bare (110) face of tungsten, reaction [C5H14NSi]* + Hf(OiPr)4 → OiPr* + [C5H14NSi]Hf(OiPr)3* (Hf(OiPr)4 = tetraisopropoxohafnium) at a full inhibitor layer of (dimethylamino)trimethylsilane (bound by SiMe3(NMe2) → SiC5H14N* + ½ H2; 2.0 per nm²), A = 1.48 nm², P = 10 Pa
functional: transition-state theory on optB88-vdW//r²SCAN+rVV10
remark: not checked against measurements; with estimated vibrations
log10 of the rate constant of the reaction from the adsorbed state in s⁻¹ (250 °C): -11.7

amorphous SiO<sub>2</sub> with 4.1 OH per 100 Å² of surface, reaction [C2H3O2]* + Hf(MeCp)2Me2 → Me* + [C2H3O2]Hf(MeCp)2Me (Hf(MeCp)2Me2 = dimethylbis(methylcyclopentadienyl)hafnium) at a full inhibitor layer of acetic acid (bound by AcOH + OH* → C2H3O2* + H2O; 3.4 per nm²), less one molecule per cell,, A = 1.45 nm², P = 10 Pa
functional: transition-state theory on rev-vdW-DF2//r²SCAN+rVV10
remark: not checked against measurements; from a constrained structure, not a true saddle; one patch of a glass that a learned potential made; the slab has a lower form; with estimated vibrations
log10 of the rate constant of the reaction from the adsorbed state in s⁻¹ (250 °C): -0.7

bare (111) face of copper, reaction [C5H9O2]* + Ru(tmm)(CO)3 → [C5H9O2]Ru(tmm)(CO)2* + CO (Ru(tmm)(CO)3 = tricarbonyl(trimethylenemethane)ruthenium) at a full inhibitor layer of pivalic acid (bound by tBuCOOH → C5H9O2* + ½ H2; 3.4 per nm²), A = 1.48 nm², P = 10 Pa
functional: transition-state theory on optB88-vdW//r²SCAN+rVV10
remark: not checked against measurements; a higher saddle may lie on the way; an unconfirmed saddle; with estimated vibrations
log10 of the rate constant of the reaction from the adsorbed state in s⁻¹ (250 °C): -13.6

amorphous Al<sub>2</sub>O<sub>3</sub> with 7.2 OH per 100 Å² of surface, reaction MoCl5 → MoCl4* + Cl* at a full inhibitor layer of dichlorodimethylsilane (bound by SiMe2Cl2 + H* → SiC2H6Cl* + HCl; 3.6 per nm²), less one molecule per cell,, A = 1.11 nm², P = 10 Pa
functional: transition-state theory on optB88-vdW//r²SCAN+rVV10
remark: not checked against measurements; one patch of a glass that a learned potential made; the slab has a lower form; with estimated vibrations
log10 of the rate constant of the reaction from the adsorbed state in s⁻¹ (400 °C): 0.6